Simulation summary

| compound | space group | case | method | volume [Å³ per atom] |
|---|---|---|---|---|
| Al₂NP | P3m1 | +1.2% isotropic strain within the (101̄0) plane | LDA | 14.9 |
| Pb5Zr3Ti2O15 | Cm | +1% uniaxial strain along [100] | GGA-PBEsol | 13.6 |